formula, symmetry, case, functional, remark, result
low-density amorphous InGaZnO4 (4.75 g/cm³), -, "In atom (bonded to 5 O; 3.98 Å from the defect) at an O vacancy holding one H (charge +1; as H on metal; the missing O was bonded to 2 In, 1 Ga and 1 Zn; nearest metals Zn at 2.1 Å, Ga at 2.2 Å, In at 2.6 Å, In at 2.7 Å and Ga at 3.3 Å)", HSE06 on r2SCAN geometries, "such values missed their lab check, which had only other elements; a learned potential made the glass", quadrupole coupling constant C_Q of ¹¹⁵In 231 MHz
gas-phase dissociative electron attachment e⁻ + SnMe3(SiCl3) → SnMe2(SiCl3)⁻ + CH3, -, -, ωB97M-V//ωB97X-D3(BJ), not checked against measurements, 0 K thermochemical limit for the reaction 0.30 eV
the reaction Ni(CH2CHCH2)(Cp)* → Ni(CH2CHCH2)* + (Cp)* on Ni/Si-terminated NiSi(111), -, -, harmonic transition-state theory on RPBE//rev-vdW-DF2, DFT didn't follow the whole path, "log10 k_fwd (s⁻¹) at 200 °C 8.7; log10 k_fwd (s⁻¹) at 300 °C 9.5; log10 k_fwd (s⁻¹) at 400 °C 10.1; 300 °C reverse rate constant per site at unit coverages, log10(k/s⁻¹) -6.9; log10 of the reactive uptake coefficient per gas-surface collision at T = 300 °C -4.5"
gaseous GeEt, -, name: ethylgermanium, binary-encounter-Bethe (BEB) theory on Hartree-Fock orbitals with an ωB97M-V threshold, not checked against measurements, electron-impact ionisation rate coefficient for Maxwellian electrons at kT = 2 eV 1.1e-15 m³/s; electron-impact ionisation rate coefficient for Maxwellian electrons at kT = 3 eV 5.3e-15 m³/s; electron-impact ionisation rate coefficient for Maxwellian electrons at kT = 5 eV 2.3e-14 m³/s; electron-impact ionisation rate coefficient for Maxwellian electrons at kT = 10 eV 9e-14 m³/s
one Fe atom on a free-standing 1H-MoSe2 sheet with an O impurity on one Se site of the upper surface, -, -, RPBE on r2SCAN+rVV10 geometries, the same calculation in r2SCAN+rVV10 missed its lab check, "Eb at the lowest-energy site, relative to the free atom (positive = bound) 1.16 eV; transition-state energy for penetration relative to the free atom -0.01 eV; relative energy of the deepest site (zero: adatom on pristine sheet) 0.01 eV; relative energy of the pass-through transition state (zero: adatom on pristine sheet) 1.16 eV"
H2O on the clean bixbyite In2O3(111) surface, -, "non-dissociative adsorption, θ = 0.56 nm⁻²", r2SCAN+rVV10, -, deformation energy of the substrate 0.07 eV; molecular deformation energy on adsorption 0.06 eV; interaction energy of the deformed adsorbate and surface -1.13 eV; nonlocal vdW term of the adsorption energy -0.11 eV; ΔZPE of adsorption 0.09 eV; highest normal-mode wavenumber of the adsorbate in the harmonic approximation 3811 cm-1
initially clean Ru(0001) after adsorption of 5.3 H atoms per nm², -, "removal of one surface atom as Ru(g), 0.76 nm² surface cell", rev-vdW-DF2//r2SCAN+rVV10, not checked against measurements; an upper bound, "removal energy at the easiest site found, with any ligands taken from the surface 8.54 eV"
"monolayer MoS2, after replacing 0.7 S per nm² by O", -, 1.40 nm² cell, r2SCAN+rVV10, from a provisional projection, "initial-state average ICOHP of the back bonds to S left unbroken, for surface Mo that gains 1 added O neighbours -3.46 eV; mean ICOHP of the intact Mo–S back bonds after modification, for surface Mo bonded to 1 added O -3.48 eV"
F on O's site in amorphous In-Zn oxide (In:Zn = 1:2), -, "at an O site originally bonded to Zn at 1.95 Å, Zn at 2.03 Å, In at 2.12 Å, In at 2.51 Å, Fermi level at the conduction band minimum, against ½F2 and ½O2", HISS, a learned potential made the glass; not checked against measurements; one site in one model, E^f (q = +1) -1.19 eV; E^f (q = -1) 0.28 eV
one Ir atom on a free-standing h-BN monolayer with a four-atom vacancy (one N atom plus its three nearest neighbors removed), -, -, HSE06+rVV10 on r2SCAN+rVV10 geometries, the same calculation in r2SCAN+rVV10 missed its lab check, "Eb at the lowest-energy site, relative to the free atom (positive = bound) 8.38 eV; relative energy of the deepest site (zero: adatom on pristine sheet) -7.48 eV"
"substrate-free HfO2 film 4 cation layers thick, cut parallel to the (001) plane of the antipolar Pbca crystal", -, "indexed with a = 10.0 Å, b = 5.2 Å, c = 5.0 Å, no adsorbates", r2SCAN+rVV10, not checked against measurements, "out-of-plane distance between metal-ion layers 1 and 2, numbered from each free surface and averaged over the two 2.275 Å; out-of-plane distance between metal-ion layers 2 and 3, numbered from each free surface and averaged over the two 2.605 Å"
B3-type GaN with B at 20.8% cation-site occupancy, -, "stress-free, Ga38B10N48 SQS supercell, one configuration", DFT (PBEsol), not checked against measurements, lattice constant a 4.318 Å
reaction CN* → C* + N* on Al-terminated γ-TiAl(110), -, -, optB88-vdW//rev-vdW-DF2, the same calculation in rev-vdW-DF2 missed its lab check, transition-state energy relative to the adsorbed reactant 0.79 eV
pre-reaction adduct of MoO2Br2 and Si(OH)(OSiH3)3 on the gas-phase pathway to MoO(OSi(OSiH3)3)(OH)Br2, -, singlet; second reactant: a molecular model of a lone silanol; surface modeled: silica, r2SCAN-D4//ωB97X-D3(BJ), not checked against measurements, "enthalpy minus the summed enthalpies of the isolated reactants, all at 298 K -32.0 kJ/mol"
"bare, unpassivated (110) RuAl", -, "surface Ru atom (bonded to 6 Al and 4 Ru, and to Ti of the adsorbate; 0.1 Å below the adsorbate-free surface's top heavy atom) beside intact adsorbed TiBr4, coverage = 1.00/nm2", PBEsol ΔSCF on r2SCAN+rVV10 geometries, "its lab check passed, but had no case like this; partly dissociated, with a bond stretched by over 18%; its calibration, in a metal, may not carry over; at best metastable, as a reacted form is lower", Ru 3d5/2 XPS peak position on a Fermi-referenced binding-energy scale calibrated with one measured line 279.15 eV
a-Si3N4 surface bearing 4.3 NH2 groups and 4.3 NH groups per nm², -, "bis(cyclopentadienyl)dimethylhafnium adsorbed on a full inhibitor layer of acetylacetone (enol) (bound by Hacac + NH2* → C5H7O2* + NH3; 3.4 per nm²), less one molecule per cell,, 1.16 nm² supercell", r2SCAN+rVV10, not checked against measurements; one patch of a glass that a learned potential made; the slab has a lower form, molecular adsorption energy (negative if bound) -0.82 eV
α-cristobalite SiO2(101) with 4.9 Si-H per nm², -, surface Si atom (bonded to 4 O; 1.0 Å below the surface's top heavy atom; one of 4 alike), HSE06 ΔSCF on r2SCAN+rVV10 geometries, "its lab check passed, but had no case like this", vacuum-referenced Si 2p3/2 core-level binding energy calibrated against one experimental peak 108.38 eV; Si 2p3/2 binding energy shift relative to the substrate peak 0.02 eV
amorphous oxide of Ga and Zn in the atomic ratio 2:1, -, "O atom (neighbours Ga at 1.82 Å (which has 3 O), Zn at 1.89 Å (4 O), Ga at 1.95 Å (5 O); 3.1 Å from the defect) at an O vacancy holding one H (charge 0; as H on metal; the missing O was bonded to 3 Ga; nearest metals Ga at 1.7 Å, Ga at 1.7 Å, Ga at 2.0 Å, Ga at 3.3 Å and Zn at 3.4 Å)", HSE06 on r2SCAN geometries, not checked against measurements; a learned potential made the glass; this form is never the stable one in HSE06, ¹⁷O isotropic hyperfine coupling constant -61.3 MHz; oxygen-17 principal hyperfine parameter A of smallest magnitude -46.1 MHz; ¹⁷O hyperfine coupling Ayy (intermediate-magnitude principal value) -46.4 MHz; ¹⁷O HFC tensor principal value of greatest magnitude -91.4 MHz
bond scission of adsorbed CCHCHCHO that gives CCHCCHO* and H* on molybdenum (321), -, -, rev-vdW-DF2, this method missed its lab check, transition-state energy relative to the adsorbed reactant 0.53 eV
gas-phase reaction Ru(chd)(CO)2 + SiF(OH)(OSiH3)2 → RuH(OSiF(OSiH3)2)(chd)(CO)2, -, "second reactant: a molecular model of a silanol beside a fluoride; surface modeled: silica; chd: 1,3-cyclohexadiene", transition-state theory with Eckart tunneling on PW6B95-D3(BJ)//ωB97X-D3(BJ), "not checked against measurements; part of the path wasn't followed, so the barrier may be higher", log10 of the high-pressure-limit rate constant (cm³ molecule⁻¹ s⁻¹) at 100 °C -27.0; log10 of the high-pressure-limit rate constant (cm³ molecule⁻¹ s⁻¹) at 200 °C -25.1; log10 of the high-pressure-limit rate constant (cm³ molecule⁻¹ s⁻¹) at 300 °C -23.8; log10 of the high-pressure-limit rate constant (cm³ molecule⁻¹ s⁻¹) at 400 °C -22.8
a-InGaZnO (In:Ga:Zn = 2:1:2), -, nearest metal to an H on metal at interstitial H (charge -1), HSE06 on r2SCAN geometries, such values missed their lab check; a learned potential made the glass; some sites include a lasting rearrangement of the glass; most sites probably have a lower form, "zinc-67 quadrupolar coupling magnitude C_Q averaged across 9 sites where the atom is zinc 20.2 MHz; ⁶⁷Zn NMR quadrupolar coupling magnitude abs(C_Q), lowest of 9 Zn sites 9.6 MHz; unsigned ⁶⁷Zn QCC (C_Q), max. over 9 Zn sites 39.5 MHz; 1σ width of the distribution of zinc-67 quadrupolar coupling (C_Q) magnitudes over 9 Zn sites 8.2 MHz"
the (-121) twin boundary in monoclinic ZrO2, -, -, DFT (PBEsol), "from thin grains and few k-points, so it can be tenths of an eV off; the two grains' band edges are offset, which narrows the gap; a lower structure may exist", topmost occupied level with respect to the bulk VBM 0.00 eV; lowest unoccupied state energy referenced to the bulk conduction-band minimum 0.18 eV
a-InGaZnO (In:Ga:Zn = 2:1:1), -, "O vacancy (charge +1; the missing O was bonded to 2 In and 1 Ga; nearest metals In at 1.9 Å, Ga at 2.2 Å, In at 2.2 Å, Zn at 3.8 Å and In at 3.9 Å)", HSE06 on r2SCAN geometries, not checked against measurements; a learned potential made the glass; this form is never the stable one in HSE06, "square root of the second central moment of the full EPR spectrum due to In, Ga and H hyperfine interactions 385.5 mT; rms EPR linewidth ΔB_rms (whole pattern, In, Ga and H hyperfine structure, top-contributing nucleus left out) 12.0 mT; unpaired-spin participation ratio relative to the cell size (about 170 atoms) 0.033"
gas-phase PHCl fragmenting into PCl and atomic hydrogen, -, -, r2SCAN-D4//ωB97X-D3(BJ), not checked against measurements, BDE at 0 K 2.98 eV
rhombohedral LaAlO3, R-3c, "vacancy of La next to a vacancy of O, charge -1, atom: Al with 5 O at 1.78 to 1.88 Å, 2.1 Å from the defect", r2SCAN meta-GGA, -, ground-state q_Bader(Al) 2.48 e; Δq_Bader(Al) relative to the pristine bulk -0.04 e
HF2⁻ attack on the germanium model cluster GeH(GeH3)2-H in water with cleavage of the Ge–H bond, -, "direct reaction in 1 M etchant without forming an adduct, 4 extra explicit solvent waters", r2SCAN-D4/SMD//B3LYP-D4, this method missed its lab check; ωB97M-V's barriers for Ge and SiGe are far above those from measured etch rates, Gibbs free energy barrier at 25 °C (largest rise from the reactants or any preceding minimum) 123.3 kJ/mol; base-10 logarithm of the per-bond Eyring rate in s⁻¹ at 25 °C and an etchant concentration of 1 mol L⁻¹ -8.8
a-HfO2/a-Al2O3 stack, -, O atom (bonded to 3 Hf at 2.05 to 2.19 Å; 5.0 Å from the defect's centre; 4.3 Å into the amorphous HfO2 from the interface) at an O vacancy (charge +2; 1.7 Å into the amorphous HfO2 from the interface) in a stack, r2SCAN ΔSCF on HSE06 geometries, atoms' shifts narrowly missed their lab check; one small model of the interface; includes a wider rearrangement of the stack, O 1s binding energy shift relative to the average inside the defect-free amorphous HfO2 0.78 eV
Si–Ge bond cleavage by aqueous OH⁻ in Si(OSiH3)2(GeH3)-GeH3 (a cluster model of SiGe beneath its native oxide), -, "associative attack at 1 molar etchant, with 3 more water molecules included explicitly", ωB97M-V/SMD//B3LYP-D4, this method missed its lab check; ωB97M-V's barriers for Ge and SiGe are far above those from measured etch rates, Gibbs free energy barrier at 25 °C (largest rise from the reactants or any preceding minimum) 36.3 kJ/mol; base-10 logarithm of the per-bond Eyring rate in s⁻¹ at 25 °C and an etchant concentration of 1 mol L⁻¹ 6.4; Eyring log(k2/M⁻¹ s⁻¹) per bond at 25 °C and infinite dilution 6.4
the gas-phase dissociative ionization e⁻ + SiMe3(tBu) → SiMe3 + tBu⁺ + 2 e⁻, -, -, r2SCAN-D4//ωB97X-D3(BJ), not checked against measurements, 0 K thermochemical limit for the reaction 9.88 eV
C, Fd-3m, "Hf migration by the interstitial mechanism, path: the lowest for long-range travel, charge 0", r2SCAN meta-GGA, a rival form or path lies close; this method missed its lab check, "Em(ΔV/V0 = -1.5%, hydrostatic strain) 3.455 eV; Em(ΔV/V0 = +1.5%, hydrostatic strain) 3.330 eV; lowest migration barrier over all orientations under -2% biaxial strain in the (001) plane 4.045 eV; lowest migration barrier over all orientations under +2% biaxial strain in the (001) plane 3.472 eV; migration energy at -1% strain under uniaxial stress along [110], most favorable orientation 3.412 eV; migration energy at +1% strain under uniaxial stress along [110], most favorable orientation 3.086 eV"
4H-SiC, P63mc, "Na on Si's site, 4H polytype, quasi-cubic (k) Si site, charge -3, no free-carrier scattering, 1e20 defects/cm³", r2SCAN + T-matrix and Boltzmann transport, this method missed its lab check on dopants that give free carriers; the defect's scattering is probably a little low, mean inverse phonon lifetime at 2 THz from defect-induced force-constant changes alone 0.25 ns⁻¹; mean inverse phonon lifetime at 3 THz from defect-induced force-constant changes alone 1.4 ns⁻¹; mean inverse phonon lifetime at 4 THz from defect-induced force-constant changes alone 6.9 ns⁻¹; mean inverse phonon lifetime at 6 THz from defect-induced force-constant changes alone 310 ns⁻¹; mean inverse phonon lifetime at 8 THz from defect-induced force-constant changes alone 100 ns⁻¹; mean inverse phonon lifetime at 12 THz from defect-induced force-constant changes alone 110 ns⁻¹
clean (110) surface of tungsten, -, "bis(ethylbenzene)molybdenum adsorbed on a full inhibitor layer of pyridine (bound by pyridine → C5H4N* + ½ H2; 4.7 per nm²), 1.48 nm² supercell", r2SCAN+rVV10, -, interatomic distance of the closest molecule–inhibitor hydrogen–hydrogen pair 2.15 Å; height of the precursor Mo atom above the topmost heavy atom of the undisturbed layer 3.4 Å; Q_Bader(adsorbate) 0.02 e